{"compound": "silver platinum bromide Ag2PtBr6", "space_group": "P-31m", "method": "r²SCAN", "clamped-ion permittivity ε_∞ computed with the r2SCAN functional": 10.68}